{"formula": "WV4", "sg": "I4/m, tetragonal", "xc": "r²SCAN", "electronic density of states near the Fermi level (within about 0.2 eV) [states/eV per atom]": 1.330}
{"formula": "FePt2Zn", "sg": "P4/mmm, tetragonal", "case": "biaxially strained by -1.2% in the (001) plane", "xc": "SOGGA", "electronic density of states near the Fermi level (within about 0.2 eV) [states/eV per atom]": 0.479, "Fermi-surface average of vF [10⁵ m/s]": 5.788, "spin polarization around the Fermi energy [%]": -35.36, "largest local magnetic moment (spin contribution) [μ_B]": 2.933, "orbital magnetic moment of the most magnetic element [μ_B]": 0.068, "energy difference ΔE with respect to the unstrained lattice [meV atom⁻¹]": 3.439}
{"formula": "Ag2AuSb4", "sg": "C2/m, monoclinic", "xc": "r²SCAN", "electronic density of states near the Fermi level (within about 0.2 eV) [states/eV per atom]": 0.491}
{"formula": "PtAg", "sg": "R-3m", "case": "at 2.5 GPa", "xc": "GGA-PBEsol", "electronic density of states near the Fermi level (within about 0.2 eV) [states/eV per atom]": 0.700, "Fermi-surface average of vF [10⁵ m/s]": 5.141}
{"formula": "Ba2IrRhBi2F2", "sg": "P-4m2", "xc": "WC", "electronic density of states near the Fermi level (within about 0.2 eV) [states/eV per atom]": 0.580}
{"formula": "FeIn4", "sg": "Im-3m", "xc": "MS0", "electronic density of states near the Fermi level (within about 0.2 eV) [states/eV per atom]": 0.481}
{"formula": "HfPd2Se6", "sg": "C2/m", "case": "-2% biaxial strain in the (010) plane", "xc": "rev-vdW-DF2", "electronic density of states near the Fermi level (within about 0.2 eV) [states/eV per atom]": 0.170}
{"formula": "TaWC2", "sg": "Imm2, orthorhombic", "case": "fixed TaWN2 cell", "xc": "HSE", "electronic density of states near the Fermi level (within about 0.2 eV) [states/eV per atom]": 0.504}
{"formula": "Ni4Cd3Al", "sg": "I4/mmm, tetragonal", "case": "fixed Pd4Cd3Al cell", "xc": "r²SCAN", "electronic density of states near the Fermi level (within about 0.2 eV) [states/eV per atom]": 0.580, "shear modulus (VRH average) [GPa]": 19.84, "isotropic Young's modulus in the Voigt–Reuss–Hill (VRH) scheme [GPa]": 53.16, "elastic tensor component C11 [GPa]": 88.99, "elastic tensor component C12 [GPa]": 25.36, "elastic tensor component C13 [GPa]": 51.35}
{"formula": "Mg3La3Pt2Pd", "sg": "P-62m, hexagonal", "case": "biaxially strained by +1% in the (0001) plane", "xc": "MS1", "electronic density of states near the Fermi level (within about 0.2 eV) [states/eV per atom]": 0.712, "energy difference ΔE with respect to the unstrained lattice [meV atom⁻¹]": 1.159, "mean biaxial stress (tension positive) [GPa]": 0.755}
{"formula": "RuNiAl2", "sg": "P4/mmm, tetragonal", "xc": "HSE", "electronic density of states near the Fermi level (within about 0.2 eV) [states/eV per atom]": 0.219, "Fermi-surface average of vF [10⁵ m/s]": 7.696, "shear modulus (VRH average) [GPa]": 115.2, "isotropic Young's modulus in the Voigt–Reuss–Hill (VRH) scheme [GPa]": 288.1, "elastic tensor component C11 [GPa]": 331.2, "elastic tensor component C12 [GPa]": 137.4}
{"formula": "rock-salt InSe", "sg": "Fm-3m", "case": "at 1.5 GPa", "xc": "GGA-PBEsol", "electronic density of states near the Fermi level (within about 0.2 eV) [states/eV per atom]": 0.463, "Fermi-surface average of vF [10⁵ m/s]": 9.150}
{"formula": "Pd3Au2In2", "sg": "C2/m, monoclinic", "case": "fixed Pd3Cu2In2 cell", "xc": "LDA", "electronic density of states near the Fermi level (within about 0.2 eV) [states/eV per atom]": 0.311}
{"formula": "Sc4PtAu2Ga", "sg": "R-3m, rhombohedral", "case": "fixed Sc4PtCu2Ga cell", "xc": "r²SCAN+rVV10", "electronic density of states near the Fermi level (within about 0.2 eV) [states/eV per atom]": 0.574}
{"formula": "Lu6TeSSe", "sg": "Cm, monoclinic", "xc": "GGA-PBEsol", "electronic density of states near the Fermi level (within about 0.2 eV) [states/eV per atom]": 0.735}
{"formula": "Sc2TaCo", "sg": "Imm2", "case": "-1% biaxial strain in the (010) plane", "xc": "r²SCAN", "electronic density of states near the Fermi level (within about 0.2 eV) [states/eV per atom]": 0.736, "Fermi-surface average of vF [10⁵ m/s]": 2.974, "energy difference ΔE with respect to the unstrained lattice [meV atom⁻¹]": 2.859, "mean biaxial stress (tension positive) [GPa]": -2.534}
{"formula": "Ni3In2Bi", "sg": "P6/mmm, hexagonal", "case": "ε_biax = +2.25% in the (0001) plane, all other strains zero", "xc": "r²SCAN", "electronic density of states near the Fermi level (within about 0.2 eV) [states/eV per atom]": 0.724, "energy difference ΔE with respect to the unstrained lattice [meV atom⁻¹]": 13.63, "mean biaxial stress (tension positive) [GPa]": 5.305}
{"formula": "CuO2", "sg": "P4_2/mnm, tetragonal", "xc": "LDA", "electronic density of states near the Fermi level (within about 0.2 eV) [states/eV per atom]": 0.976, "total energy with respect to the Cmcm structure [meV atom⁻¹]": 11.21}
{"formula": "MgSr", "sg": "Pm-3m, cubic", "xc": "HSE", "electronic density of states near the Fermi level (within about 0.2 eV) [states/eV per atom]": 0.719, "Fermi-surface average of vF [10⁵ m/s]": 6.154, "shear modulus (VRH average) [GPa]": 11.31, "isotropic Young's modulus in the Voigt–Reuss–Hill (VRH) scheme [GPa]": 28.45, "elastic tensor component C11 [GPa]": 26.43, "elastic tensor component C12 [GPa]": 16.14}
{"formula": "Pt2SiGe2", "sg": "R3m, rhombohedral", "xc": "OFR2", "electronic density of states near the Fermi level (within about 0.2 eV) [states/eV per atom]": 0.409}
{"formula": "Lu2Fe2O3Se2", "sg": "I4/mmm", "xc": "r²SCAN", "electronic density of states near the Fermi level (within about 0.2 eV) [states/eV per atom]": 0.234, "spin polarization around the Fermi energy [%]": -99.08, "largest local magnetic moment (spin contribution) [μ_B]": 3.503}
{"formula": "CoNi2Ga", "sg": "P4/mmm", "case": "-2% biaxial strain in the (001) plane", "xc": "TM", "electronic density of states near the Fermi level (within about 0.2 eV) [states/eV per atom]": 0.882, "Fermi-surface average of vF [10⁵ m/s]": 2.126, "spin polarization around the Fermi energy [%]": -74.98, "largest local magnetic moment (spin contribution) [μ_B]": 1.460, "energy difference ΔE with respect to the unstrained lattice [meV atom⁻¹]": 6.695, "mean biaxial stress (tension positive) [GPa]": -3.719}
{"formula": "Cu8Al", "sg": "C2/m", "xc": "GGA-PBEsol", "remark": "doubtful", "electronic density of states near the Fermi level (within about 0.2 eV) [states/eV per atom]": 0.303}
{"formula": "Mn2Ta5", "sg": "I4/mmm, tetragonal", "xc": "MGGAC", "electronic density of states near the Fermi level (within about 0.2 eV) [states/eV per atom]": 0.949, "spin polarization around the Fermi energy [%]": -9.51, "largest local magnetic moment (spin contribution) [μ_B]": 3.556}